Simulation summary

Formula & Space group & Case & Theory & Remark & Result \\
\hline
an isolated pair of neutral Te and Hf atoms & - & lowest electronic state found, head-on collision, by centre-of-mass energy & scalar-relativistic Hartree-Fock & not checked against measurements; lacks spin-orbit coupling, which matters here & minimum approach distance at an energy of 1 eV 2.105 Å; minimum approach distance at an energy of 3 eV 2.017 Å; minimum approach distance at an energy of 10 eV 1.833 Å; minimum approach distance at an energy of 30 eV 1.585 Å; minimum approach distance at an energy of 100 eV 1.268 Å \\
tungsten at the coincidence-lattice interface of molybdenum (110) with the nitrogen-terminated (111) face of TiN & - & solute coverage 1 atom per 0.98 nm², 14:13 coincidence cell, 0.8° rotation, TiN strained 0.2% and -2.7% & PBEsol & the same calculation in r2SCAN missed its lab check; an idealized interface, with no sites tried inside the TiN; the fracture surfaces are metastable & effect of solute on work of separation, per solute atom, Rice-Wang (positive = cohesion-enhancing, negative = embrittling), TiN-side fracture surface carrying the solute -1.25 eV \\
low-density amorphous InGaZnO4 (5.53 g/cm³) & - & O atom (bonded to 1 In, 1 Ga and 2 Zn; 2.57 Å from the defect) at an O vacancy (charge 0; the missing O was bonded to 3 In and 1 Zn; nearest metals In at 1.7 Å, Zn at 2.0 Å, In at 2.5 Å, In at 2.9 Å and In at 2.9 Å) & r2SCAN & not checked against measurements; a learned potential made the glass; with the core hole its sign may differ & initial-state ΔBE(O 1s) vs. the O mean in the defect-free film 0.12 eV; initial-state contribution to the O 1s binding energy shift, referenced to the same atom with no defect present 0.19 eV \\
reaction of the OH⁻ anion with Si(OH)3–NHBH2 (model compound for SiBN) that cleaves the Si–N linkage in water & - & 1 M etchant, 3 more waters treated explicitly, associative channel & LC-ωPBE-D3(BJ)/SMD//B3LYP-D4 & this method missed its lab check; the change with temperature is unreliable; ωB97M-V's Si-N barriers are far below those from measured etch rates & log10 of the Eyring rate constant per bond (s⁻¹) at 80 °C and 1 M etchant 0.6 \\
Ir & Fm-3m & randomly distributed Si_Ir substitutional defects, 2.9 for every 100 atomic sites of the perfect crystal & PBEsol & - & rms displacement u_rms of atoms from their lattice sites 0.03 Å; largest principal strain against the perfect crystal at equal volume (in any cell, uncertain by up to 2 points) 0.1 % \\
P-for-Si substitution at the fluorite CoSi2 Σ3 (112)[1-10] STGB & - & Si-site substitution, d = 2.2 Å from the GB plane, GB area per solute 1.04 nm² & r2SCAN & not checked against measurements & energy of the segregated solute minus that of the solute on a substitutional site in bulk CoSi2 0.04 eV \\
gas-phase ligand exchange between RhCl(CO)2 and SiH2I2 to form RhI(CO)2 and SiH2ClI & - & - & transition-state theory with Eckart tunneling on PW6B95-D3(BJ)//ωB97X-D3(BJ) & not checked against measurements; overstated, as the saddle lies below the reactants & log10 of the high-pressure-limit rate constant (cm³ molecule⁻¹ s⁻¹) at 100 °C -9.7; log10 of the high-pressure-limit rate constant (cm³ molecule⁻¹ s⁻¹) at 200 °C -9.8; log10 of the high-pressure-limit rate constant (cm³ molecule⁻¹ s⁻¹) at 300 °C -10.4; log10 of the high-pressure-limit rate constant (cm³ molecule⁻¹ s⁻¹) at 400 °C -11.2 \\
a 6-atom Bi cluster on monolayer WSe2 & - & lowest form found, unreacted with the surface & r2SCAN+rVV10 & this method missed its lab check & cluster binding energy per atom vs. separated adatoms on the surface (positive = bound) 1.80 eV; detachment energy of one atom to an isolated adatom 2.22 eV; cluster binding energy per atom with respect to atoms in vacuum (> 0 if bound) 2.09 eV; ΔE of fission into supported clusters of size 4 and 2 1.40 eV; ΔE of fission into supported clusters of size 3 and 3 2.40 eV \\
gaseous GeH3(NH2) & - & name: aminogermane & ωB97X-D3(BJ) & - & largest angle subtended at Ge by H and N 114 degrees \\
the gas-phase ion-pair formation e⁻ + POBr3 → POBr2⁺ + Br⁻ + e⁻ & - & - & CCSD(T)//ωB97X-D3(BJ) & not checked against measurements & 0 K thermochemical limit for the reaction 8.11 eV \\
R-stacked bilayer of trigonal prismatic MoS2 with the top-layer anions directly above the bottom-layer metal atoms & - & strain: +4% biaxial, stacking order: bottom → top, anions: uppercase & rev-vdW-DF2 with spin-orbit coupling & not checked against measurements & valence-band maximum (VBM) at Γ vs. vacuum above the slab -5.530 eV; layer 1 character of the valence-band maximum (bottom layer = 1) 45 %; layer 2 character of the valence-band maximum (bottom layer = 1) 55 %; E_CBM(K) − E_vac (top side) -5.096 eV; CBM weight on layer 1 from the bottom 100 %; CBM weight on layer 2 from the bottom 0.00 % \\
Zr(H3SiO4)(OH)3(H2O)2 + H4SiO4 = Zr(H3SiO4)2(OH)2(H2O)3 (aqueous) & - & ligand, in any protonation state: silicate & PBE0-D3(BJ)/SMD//B3LYP-D4 with no outer waters & not checked against measurements, and ωB97M-V/SMD's mean absolute error on binding constants is 8.1 log units & base-10 logarithm of the equilibrium constant at 25 °C -0.8 \\
amorphous Ta2O5 with 4.7 OH per nm² & - & surface O atom (bonded to H and Ta; 0.3 Å below the surface's top heavy atom) & r2SCAN on r2SCAN+rVV10 geometries & one small patch, and a learned potential made the glass; the surface is metastable, as it has a lower form & initial-state Bader charge of O (no core hole) -1.22 e; O Bader charge (core-hole state, incl. hole charge) -0.72 e \\
gaseous GeCl2I2 & - & name: dichlorodiiodogermane & B2GP-PLYP-D3(BJ)//ωB97X-D3(BJ) & not checked against measurements & adiabatic IE 9.50 eV; adiabatic EA 2.38 eV \\
polar orthorhombic (Pca21) ZrO2 with Lu on 12.5% of the cation sites and compensating vacancies on 3.12% of the O sites & - & stress-free, one quasi-random Zr28Lu4O62 cell, lowest unconstrained path found for polarization reversal in 32 formula units & r2SCAN+rVV10 & not checked against measurements & ferroelectric switching energy barrier 5.5 meV per formula unit \\
gas-phase ligand exchange between NbF5 and Al(CH3)2Cl to form NbClF4 and Al(CH3)2F & - & - & collision-limit rate theory on PBE0-D3(BJ)//ωB97X-D3(BJ) & not checked against measurements; no saddle was found, and the real rate may be far lower; the pair may be trapped as a complex & upper bound on log10(k_∞/cm³ molecule⁻¹ s⁻¹) at 100 °C -10.0; upper bound on log10(k_∞/cm³ molecule⁻¹ s⁻¹) at 200 °C -9.9; upper bound on log10(k_∞/cm³ molecule⁻¹ s⁻¹) at 300 °C -9.8; upper bound on log10(k_∞/cm³ molecule⁻¹ s⁻¹) at 400 °C -9.7 \\
SiF3CH3* -> SiF2CH3* + F* on RhSi(011) with the MnP structure, Si-terminated, in the b < a < c setting & - & - & rev-vdW-DF2 & not checked against measurements & ΔE of reaction with adsorbates at infinite separation -0.71 eV \\
monoclinic Ga2O3 & - & As incorporated on the O sublattice, O site with 3 Ga ligands, mean bond length 1.91 Å, net spin moment 1 μB when the charge is +2 and 0 μB when it is +1, metastable geometry at charge +1 & DD-r2SCAN & one charge is never the lowest (negative U); such values missed their lab check & vertical emission energy for recombination of a conduction band electron with the defect in charge state +2 1.46 eV; vertical excitation energy from the defect level to the CBM, initial charge state +1 3.80 eV \\
aqueous etching reaction in which HF acts with H3PO4 to split the Si–N bond of Si(OH)3-N(SiH3)2 (a model cluster for Si3N4) & - & 3 extra explicit H2O, [preassociated etchant] = 1 M, associative mechanism & B3LYP-D4/C-PCM & this method missed its lab check; ωB97M-V's Si-N barriers are far below those from measured etch rates & free energy rise between the two structures that determine the ωB97M-V barrier (25 °C) 60.6 kJ/mol \\
gaseous IrF4 & - & N2 bath gas at 100 Pa, reactant at 10 Pa & unimolecular rate theory on ωB97M-V//PBE0-D3(BJ) & this method missed its lab check on main-group rates & log10 of the upper limit to the total single-step unimolecular decomposition rate in s⁻¹ at 100 °C -35.2; log10 of the upper limit to the total single-step unimolecular decomposition rate in s⁻¹ at 200 °C -24.7; log10 of the upper limit to the total single-step unimolecular decomposition rate in s⁻¹ at 300 °C -17.9; log10 of the upper limit to the total single-step unimolecular decomposition rate in s⁻¹ at 400 °C -13.3 \\
diffusion of N toward the bulk at the Ni/Si-terminated NiSi(111) surface & - & axes b < a < c, the most weakly bound atom of an adsorbed layer of 5.2 N atoms/nm² (4 per cell), with the others left on the surface, from its most stable site on the surface to that up to 2.15 Å deep & BEEF-vdW on rescaled rev-vdW-DF2 geometries & not checked against measurements; the layer reconstructs the surface, and other reconstructions may be lower & overall ΔE‡ (no ZPE correction) 2.01 eV \\
the reaction Ru(dmbd)(CO)3* → Ru(dmbd)(CO)2* + CO* on Ru(0001) precovered with 7.5 H per nm² & - & 1.59 nm² cell, dmbd: 2,3-dimethylbutadiene & optB88-vdW//rev-vdW-DF2 & the same calculation in rev-vdW-DF2 missed its lab check on clean surfaces' barriers & transition-state energy referenced to the vapour-phase reactant -3.21 eV; coverage-induced shift of the transition-state energy from its clean-surface value, both relative to the gas phase 0.15 eV \\
Si–Si bond rupture in aqueous medium with HF as the etching species (silicon represented by the cluster SiH(SiH3)2–SiH3) & - & explicit solvation by 3 extra waters, 1 molar etchant, direct channel, not via an adduct & DLPNO-CCSD(T)/CBS//B3LYP-D4 plus ωB97M-V/SMD solvation & this method missed its lab check & Gibbs free energy of the reactant complex relative to the separated reactants at 25 °C 34.5 kJ/mol; Gibbs energy at 25 °C of the activated complex (forming Si···F, breaking Si···Si, transfer of 3 H) minus that of the isolated reactants 135.5 kJ/mol; Gibbs free energy of the product complex relative to the separated reactants at 25 °C -30.1 kJ/mol \\
gas-phase reaction PCl2(hmds) → PCl2 + hmds & - & hmds: bis(trimethylsilyl)amido & ωB97M(2)//PBE0-D3(BJ) & not checked against measurements & enthalpy of bond dissociation at 298 K 367.9 kJ/mol \\